formula & symmetry & case & method & remark & calculated energy band gap [eV] & experimental value \\
\hline
tetragonal MgCdTe$_2$ & #115 & - & r²SCAN+D3(BJ) & - & 2.06 & - \\
B2 MnZn & #221 & - & WC & - & 0.00 & - \\
rhombohedral HfZr$_3$Br$_8$ & #160 & - & DD-PBE0 & - & 1.13 & - \\
orthorhombic TiWPtAl$_3$ & #38 & -2% [010] uniaxial strain & HSE06 & - & 0.00 & - \\
monoclinic scandium orthotantalate (ScTaO$_4$) & #15 & - & evGW0@r²SCAN & - & 5.96 & - \\
Pb2SiS4 & Ama2 & - & GLLB-SC & - & 3.47 & - \\
SnSiO4 & Cmmm & +2% uniaxial strain along [001] & HSE06 & - & 4.00 & - \\
trigonal HfSnSSe$_3$ & #156 & at 1 gigapascals & rev-vdW-DF2 & doubtful: two programs disagree under rev-vdW-DF2 & 0.29 & - \\
trigonal CsScCdBr$_6$ & #149 & - & HSE06 & - & 4.23 & - \\
trigonal ZrTi$_2$SSe$_5$ & #156 & - & HSE06 & doubtful & 0.36 & - \\
Cd2Zn3Se5 & I-4m2 & - & r²SCAN0 & - & 2.85 & - \\
trigonal SnPbSi & #164 & - & HSE06 & - & 0.00 & - \\
rhombohedral LaH$_2$Br & #166 & at 6 gigapascals & HISS & - & 3.66 & - \\
c-titanium disulphide & - & (110) biaxial strain, ε$_∥$ = -2.25%, ε$_⊥$ = 0 & OFR2 & - & 0.00 & unstrained TiS2 (P-3m1): band gap 0.2 eV (approximate, degenerate semiconductor) \\
Na3Ag2AuF6 & C2/m & +1.6% biaxial strain in the (001) plane, other dimensions held & HSE06 & - & 3.46 & - \\
LaZr3 & Cmmm & - & LDA & - & 0.00 & - \\
trigonal TiAs$_2$O$_6$H$_2$ & #147 & - & LDA & - & 2.52 & - \\
hexagonal InGaSSe & #186 & - & sX-LDA & - & 1.12 & - \\
rhombohedral Zr$_2$ZnGa$_3$ & #166 & - & WC & - & 0.00 & - \\
MgHfRhGa & F-43m & - & HSE06 & - & 0.00 & - \\
rhombohedral ScSb$_3$Se$_6$ & #160 & - & r²SCAN+D3(BJ) & - & 0.58 & - \\
trigonal SiGe & #164 & +1.5% biaxial strain parallel to (0001) & HSE06 & - & 0.58 & Si0.5Ge0.5 (alloy, amorphous): optical gap 1.45 eV (film, hydrogenated a-Si,Ge:H, about 50 at.% Ge, glow discharge, Tauc plot) \\
tetragonal In$_2$BiSb & #99 & - & HSE06 & - & 0.00 & - \\
tetragonal V$_4$Ru$_6$ZnIn & #139 & - & r2SCAN & - & 0.00 & - \\